When Sb5Se in Imm2, #44 is calculated with r2SCAN+rVV10, the reflectivity (450 nm) is 78 %, the reflectivity (550 nm) is 80 %, the reflectivity (633 nm) is 81 % and the reflectivity (650 nm) is 81 %.
When AgIn in P21/m is calculated with DFT-r2SCAN, the reflectivity (450 nm) is 81 %, the reflectivity (550 nm) is 78 %, the reflectivity (633 nm) is 79 % and the reflectivity (650 nm) is 79 %.
We ran DFT-r2SCAN on SrCu2GaSi in Imm2, #44 and found that its reflectivity (450 nm) is 53 %, its reflectivity (550 nm) is 54 %, its reflectivity (633 nm) is 50 % and its reflectivity (650 nm) is 51 %.
When ScRhCuAu in Pmmm is calculated with DFT-r2SCAN, the reflectivity (450 nm) is 61 %, the reflectivity (550 nm) is 64 %, the reflectivity (633 nm) is 61 % and the reflectivity (650 nm) is 61 %.
We ran DFT-r2SCAN on Sc2BiN in P4/nmm and found that its reflectivity (450 nm) is 43 %, its reflectivity (550 nm) is 42 %, its reflectivity (633 nm) is 41 % and its reflectivity (650 nm) is 40 %.
When AgTe3 in Im-3m, #229 is calculated with r2SCAN+rVV10, the reflectivity (450 nm) is 49 %, the reflectivity (550 nm) is 85 %, the reflectivity (633 nm) is 89 % and the reflectivity (650 nm) is 89 %.
We ran DFT-r2SCAN on Ba2Mg3InGe4 in P-4m2, #115 and found that its reflectivity (450 nm) is 56 %, its reflectivity (550 nm) is 46 %, its reflectivity (633 nm) is 44 % and its reflectivity (650 nm) is 43 %.
When UNiGa5 in P4/mmm, #123 is calculated with DFT-r2SCAN, the reflectivity (450 nm) is 56 %, the reflectivity (550 nm) is 58 %, the reflectivity (633 nm) is 60 % and the reflectivity (650 nm) is 60 %.
When Ti3Au2Ga3 in Immm, #71 is calculated with DFT-r2SCAN, the reflectivity (450 nm) is 53 %, the reflectivity (550 nm) is 53 %, the reflectivity (633 nm) is 53 % and the reflectivity (650 nm) is 53 %.
When Sr2HoReO6 in Fm-3m, #225 is calculated with DFT-r2SCAN, the reflectivity (450 nm) is 13 %, the reflectivity (550 nm) is 11 %, the reflectivity (633 nm) is 9 % and the reflectivity (650 nm) is 9 %.
When Sc3MgIn4 in I4/mmm, #139 is calculated with DFT-r2SCAN, the reflectivity (450 nm) is 52 %, the reflectivity (550 nm) is 51 %, the reflectivity (633 nm) is 52 % and the reflectivity (650 nm) is 52 %.
We ran DFT-r2SCAN on Mg4As3 in I-43d, #220 and found that its reflectivity (450 nm) is 39 %, its reflectivity (550 nm) is 30 %, its reflectivity (633 nm) is 23 % and its reflectivity (650 nm) is 22 %.
We ran DFT-r2SCAN on Y4GeN3 in P63/mmc and found that its reflectivity (450 nm) is 28 %, its reflectivity (550 nm) is 37 %, its reflectivity (633 nm) is 44 % and its reflectivity (650 nm) is 46 %.
When Nb5N6 in P63/mcm, #193 is calculated with DFT-r2SCAN, the reflectivity (450 nm) is 45 %, the reflectivity (550 nm) is 48 %, the reflectivity (633 nm) is 49 % and the reflectivity (650 nm) is 50 %.
We ran DFT-r2SCAN on Ca3PdZn8 in R-3m, #166 and found that its reflectivity (450 nm) is 66 %, its reflectivity (550 nm) is 75 %, its reflectivity (633 nm) is 74 % and its reflectivity (650 nm) is 73 %.
We ran DFT-r2SCAN on PrRhGe3 in I4mm, #107 and found that its reflectivity (450 nm) is 53 %, its reflectivity (550 nm) is 55 %, its reflectivity (633 nm) is 60 % and its reflectivity (650 nm) is 61 %.
When Zn7Ga3 in P-1, #2 is calculated with DFT-r2SCAN, the reflectivity (450 nm) is 80 %, the reflectivity (550 nm) is 77 %, the reflectivity (633 nm) is 75 % and the reflectivity (650 nm) is 75 %.
When CrPt2Sn4 in R-3m, #166 is calculated with DFT-r2SCAN, the reflectivity (450 nm) is 58 %, the reflectivity (550 nm) is 55 %, the reflectivity (633 nm) is 53 % and the reflectivity (650 nm) is 53 %.
When skutterudite SrPt4Ge12 is calculated with DFT-r2SCAN, the reflectivity (450 nm) is 50 %, the reflectivity (550 nm) is 44 %, the reflectivity (633 nm) is 46 % and the reflectivity (650 nm) is 49 %.
When Sc6NiBi2 in P-62m, #189 is calculated with DFT-r2SCAN, the reflectivity (450 nm) is 42 %, the reflectivity (550 nm) is 40 %, the reflectivity (633 nm) is 41 % and the reflectivity (650 nm) is 41 %.
We ran DFT-r2SCAN on Ca2Pt5P2 in P4/mmm and found that its reflectivity (450 nm) is 52 %, its reflectivity (550 nm) is 65 %, its reflectivity (633 nm) is 65 % and its reflectivity (650 nm) is 65 %.
When Mo2RhPt5 in Amm2, #38 is calculated with DFT-r2SCAN, the reflectivity (450 nm) is 70 %, the reflectivity (550 nm) is 62 %, the reflectivity (633 nm) is 63 % and the reflectivity (650 nm) is 63 %.
When Sc6C2Sb3 in I4/mmm, #139 is calculated with DFT-r2SCAN, the reflectivity (450 nm) is 42 %, the reflectivity (550 nm) is 39 %, the reflectivity (633 nm) is 40 % and the reflectivity (650 nm) is 39 %.
When Y6In2C in Fm-3m, #225 is calculated with DFT-r2SCAN, the reflectivity (450 nm) is 45 %, the reflectivity (550 nm) is 42 %, the reflectivity (633 nm) is 52 % and the reflectivity (650 nm) is 52 %.
We ran DFT-r2SCAN on Y3RhIr2Sn3 in P-62m, #189 and found that its reflectivity (450 nm) is 46 %, its reflectivity (550 nm) is 48 %, its reflectivity (633 nm) is 44 % and its reflectivity (650 nm) is 44 %.
We ran DFT-r2SCAN on Mn2O2Se in I4/mmm, #139 and found that its reflectivity (450 nm) is 53 %, its reflectivity (550 nm) is 65 %, its reflectivity (633 nm) is 68 % and its reflectivity (650 nm) is 68 %.
We ran DFT-r2SCAN on La2Au6Ga in P-3m1 and found that its reflectivity (450 nm) is 57 %, its reflectivity (550 nm) is 64 %, its reflectivity (633 nm) is 64 % and its reflectivity (650 nm) is 64 %.
We ran r2SCAN+rVV10 on Zr2PS2 in R-3m, #166 and found that its reflectivity (450 nm) is 31 %, its reflectivity (550 nm) is 23 %, its reflectivity (633 nm) is 39 % and its reflectivity (650 nm) is 42 %.
We ran DFT-r2SCAN on Zr2PtSi in Amm2 and found that its reflectivity (450 nm) is 47 %, its reflectivity (550 nm) is 53 %, its reflectivity (633 nm) is 53 % and its reflectivity (650 nm) is 54 %.
When Y2CoNiC in P4/mmm, #123 is calculated with DFT-r2SCAN, the reflectivity (450 nm) is 46 %, the reflectivity (550 nm) is 47 %, the reflectivity (633 nm) is 49 % and the reflectivity (650 nm) is 50 %.
When Mg4PdGa in C2/c, #15 is calculated with DFT-r2SCAN, the reflectivity (450 nm) is 73 %, the reflectivity (550 nm) is 72 %, the reflectivity (633 nm) is 74 % and the reflectivity (650 nm) is 74 %.
When TiNi3Al2 in P-3m1, #164 is calculated with DFT-r2SCAN, the reflectivity (450 nm) is 50 %, the reflectivity (550 nm) is 44 %, the reflectivity (633 nm) is 45 % and the reflectivity (650 nm) is 44 %.